The (10-10) surface of LiAuF6 (R-3) (4.3 Å film) was studied in DFT-PBEsol, where its surface energy equals 0.50 J/m².